Computed values

We ran r2SCAN on Nb3Mo2Ir (Cmmm) (remark: metallic, and in good metals electrons carry most of the heat) and found that its K/μ is 2.40, its speed of sound (longitudinal) is 5.81 km/s, its S-wave velocity V_S is 3.01 km/s, its mean sound speed is 3.37 km/s, its Debye temperature is 394 K and its glass limit of κ_lat is 1.0 W/m·K. When MgVPd4 (P4/mmm) is calculated with r2SCAN (remark: metallic, and in good metals electrons carry most of the heat), the K/μ is 2.61, the speed of sound (longitudinal) is 4.89 km/s, the S-wave velocity V_S is 2.46 km/s, the mean sound speed is 2.76 km/s, the Debye temperature is 334 K and the glass limit of κ_lat is 0.90 W/m·K. When BaLa2Ir (R3m) is calculated with r2SCAN (remark: metallic, and in good metals electrons carry most of the heat), the K/μ is 2.47, the speed of sound (longitudinal) is 2.32 km/s, the S-wave velocity V_S is 1.19 km/s, the mean sound speed is 1.33 km/s, the Debye temperature is 115 K and the glass limit of κ_lat is 0.22 W/m·K. We ran r2SCAN on HoNiIn (P-62m) (remark: metallic, and in good metals electrons carry most of the heat) and found that its K/μ is 3.10, its speed of sound (longitudinal) is 3.80 km/s, its S-wave velocity V_S is 1.80 km/s, its mean sound speed is 2.03 km/s, its Debye temperature is 224 K and its glass limit of κ_lat is 0.57 W/m·K. When SrMnIrGe2 (I-4m2) is calculated with r2SCAN (remark: metallic, and in good metals electrons carry most of the heat), the K/μ is 1.50, the speed of sound (longitudinal) is 4.29 km/s, the S-wave velocity V_S is 2.55 km/s, the mean sound speed is 2.82 km/s, the Debye temperature is 314 K and the glass limit of κ_lat is 0.73 W/m·K. When CsNa2Li4B7O14 (P-1) is calculated with r2SCAN, the K/μ is 2.04, the speed of sound (longitudinal) is 5.89 km/s, the S-wave velocity V_S is 3.21 km/s, the mean sound speed is 3.58 km/s, the Debye temperature is 481 K and the glass limit of κ_lat is 1.4 W/m·K. We ran r2SCAN+rVV10 on MgMnTe2 (P-4m2) and found that its K/μ is 3.25, its speed of sound (longitudinal) is 3.64 km/s, its S-wave velocity V_S is 1.70 km/s, its mean sound speed is 1.91 km/s, its Debye temperature is 179 K and its glass limit of κ_lat is 0.39 W/m·K. When CaY3Si8 (P-4m2) is calculated with r2SCAN (remark: metallic, and in good metals electrons carry most of the heat), the K/μ is 2.39, the speed of sound (longitudinal) is 5.85 km/s, the S-wave velocity V_S is 3.03 km/s, the mean sound speed is 3.39 km/s, the Debye temperature is 374 K and the glass limit of κ_lat is 0.91 W/m·K. When Ca2CuIrN2 (Pmmm) is calculated with r2SCAN (remark: metallic, and in good metals electrons carry most of the heat), the K/μ is 2.05, the speed of sound (longitudinal) is 5.48 km/s, the S-wave velocity V_S is 2.98 km/s, the mean sound speed is 3.33 km/s, the Debye temperature is 393 K and the glass limit of κ_lat is 1.0 W/m·K. When Y3RuAg (C2/m) is calculated with r2SCAN (remark: metallic, and in good metals electrons carry most of the heat), the K/μ is 3.41, the speed of sound (longitudinal) is 3.78 km/s, the S-wave velocity V_S is 1.73 km/s, the mean sound speed is 1.95 km/s, the Debye temperature is 200 K and the glass limit of κ_lat is 0.48 W/m·K. When Gd7YO12 (I2_12_12_1) is calculated with r2SCAN, the K/μ is 2.39, the speed of sound (longitudinal) is 5.50 km/s, the S-wave velocity V_S is 2.85 km/s, the mean sound speed is 3.19 km/s, the Debye temperature is 380 K and the glass limit of κ_lat is 1.0 W/m·K. When C12H25Cl3CuN4 (R3) is calculated with r2SCAN+rVV10, the K/μ is 2.09, the speed of sound (longitudinal) is 4.44 km/s, the S-wave velocity V_S is 2.40 km/s, the mean sound speed is 2.68 km/s, the Debye temperature is 391 K and the glass limit of κ_lat is 1.2 W/m·K. We ran r2SCAN on Sc2IrPdGa4 (Amm2) (remark: metallic, and in good metals electrons carry most of the heat) and found that its K/μ is 2.60, its speed of sound (longitudinal) is 4.80 km/s, its S-wave velocity V_S is 2.42 km/s, its mean sound speed is 2.71 km/s, its Debye temperature is 316 K and its glass limit of κ_lat is 0.82 W/m·K. We ran r2SCAN+rVV10 on HfTe5 (Cm) and found that its K/μ is 1.53, its speed of sound (longitudinal) is 2.48 km/s, its S-wave velocity V_S is 1.47 km/s, its mean sound speed is 1.63 km/s, its Debye temperature is 152 K and its glass limit of κ_lat is 0.30 W/m·K. We ran r2SCAN on La2Y3Ag3 (Immm) (remark: metallic, and in good metals electrons carry most of the heat) and found that its K/μ is 2.99, its speed of sound (longitudinal) is 3.36 km/s, its S-wave velocity V_S is 1.62 km/s, its mean sound speed is 1.82 km/s, its Debye temperature is 180 K and its glass limit of κ_lat is 0.41 W/m·K. When Y2ZnIn3 (Pmm2) is calculated with r2SCAN (remark: metallic, and in good metals electrons carry most of the heat), the K/μ is 1.52, the speed of sound (longitudinal) is 4.34 km/s, the S-wave velocity V_S is 2.57 km/s, the mean sound speed is 2.85 km/s, the Debye temperature is 294 K and the glass limit of κ_lat is 0.64 W/m·K. We ran r2SCAN on Nb2Mn3Ru (P6_3/mmc) (remark: metallic, and in good metals electrons carry most of the heat) and found that its K/μ is 1.77, its speed of sound (longitudinal) is 5.73 km/s, its S-wave velocity V_S is 3.25 km/s, its mean sound speed is 3.61 km/s, its Debye temperature is 438 K and its glass limit of κ_lat is 1.1 W/m·K. We ran r2SCAN on La4ON3 (Pm-3m) (remark: metallic, and in good metals electrons carry most of the heat) and found that its K/μ is 1.86, its speed of sound (longitudinal) is 5.72 km/s, its S-wave velocity V_S is 3.20 km/s, its mean sound speed is 3.57 km/s, its Debye temperature is 404 K and its glass limit of κ_lat is 0.98 W/m·K. We ran r2SCAN+rVV10 on Nb2PdSe4S2 (C2/m) (remark: metallic, and in good metals electrons carry most of the heat) and found that its K/μ is 1.88, its speed of sound (longitudinal) is 3.57 km/s, its S-wave velocity V_S is 1.99 km/s, its mean sound speed is 2.22 km/s, its Debye temperature is 239 K and its glass limit of κ_lat is 0.55 W/m·K. We ran r2SCAN on ZrNiRhPt (Pmmm) (remark: metallic, and in good metals electrons carry most of the heat) and found that its K/μ is 2.01, its speed of sound (longitudinal) is 5.37 km/s, its S-wave velocity V_S is 2.94 km/s, its mean sound speed is 3.27 km/s, its Debye temperature is 397 K and its glass limit of κ_lat is 1.0 W/m·K. When Rh4Cu3 (I4/mmm) is calculated with r2SCAN (remark: metallic, and in good metals electrons carry most of the heat), the K/μ is 2.32, the speed of sound (longitudinal) is 5.51 km/s, the S-wave velocity V_S is 2.89 km/s, the mean sound speed is 3.23 km/s, the Debye temperature is 410 K and the glass limit of κ_lat is 1.1 W/m·K. When Sr2AgGa2 (C2/m) is calculated with r2SCAN (remark: metallic, and in good metals electrons carry most of the heat), the K/μ is 1.53, the speed of sound (longitudinal) is 3.09 km/s, the S-wave velocity V_S is 1.83 km/s, the mean sound speed is 2.03 km/s, the Debye temperature is 200 K and the glass limit of κ_lat is 0.41 W/m·K. We ran r2SCAN on CaRh6Ge3Sb (P-6m2) (remark: metallic, and in good metals electrons carry most of the heat) and found that its K/μ is 2.52, its speed of sound (longitudinal) is 5.37 km/s, its S-wave velocity V_S is 2.73 km/s, its mean sound speed is 3.06 km/s, its Debye temperature is 361 K and its glass limit of κ_lat is 0.94 W/m·K. We ran r2SCAN+rVV10 on C18H12Br2 (P21/c) and found that its K/μ is 2.61, its speed of sound (longitudinal) is 3.23 km/s, its S-wave velocity V_S is 1.63 km/s, its mean sound speed is 1.82 km/s, its Debye temperature is 247 K and its glass limit of κ_lat is 0.75 W/m·K.